First-principles data

## trigonal RhCoIO6 (space group P-31c, no. 163)
r²SCAN shifted to the HSE06 gap results
calculated E_onset − Eg: 0.63 eV
absorption threshold for vertical transitions at α = 10 μm⁻¹: 3.26 eV
α at 589 nm (direct transitions only): 0.00 per μm
limiting efficiency of a 0.5-micrometre-thick solar cell based on the direct absorption spectrum: 2.7 %

## trigonal UPaBaO6 (space group P-31c, no. 163)
r²SCAN results
electron effective mass in the ab plane: 3.5 mₑ
electron m* (∥ c): 21 mₑ

## tetragonal La4GeSe3 (space group I4/mmm, no. 139)
r²SCAN+rVV10 results
optical absorption per unit volume of a small spherical particle in water between 400 and 700 nm: 19 μm²/μm³
optical absorption per unit volume of a small spherical particle in water between 700 and 1350 nm: 16 μm²/μm³

## monoclinic AlRb3O3 (space group C2/m, no. 12)
r²SCAN results
effective mass of electrons: 0.41 mₑ

## monoclinic Pu2BiRb3Se6 (space group C2/m, no. 12)
r²SCAN+rVV10 results
ΔEf: -1.52 eV per atom

## tetragonal Sn2SbTe (space group I41/amd, no. 141)
r²SCAN+rVV10 results
color coordinate L*: 89
CIELAB a*: 0.00
b* value: -3
CIELAB chroma C*: 3

## Ca3Mg5Si8O24 (space group P1)
r²SCAN results
elastic stiffness constant C11: 234 GPa
elastic stiffness constant C12: 61.5 GPa
elastic stiffness constant C13: 63.3 GPa
elastic stiffness constant C22: 219 GPa
elastic stiffness constant C23: 61.4 GPa
elastic stiffness constant C33: 215 GPa

## orthorhombic AuCs3Si4 (space group Pmmn, no. 59)
HSE results
calculated E_gap: 1.29 eV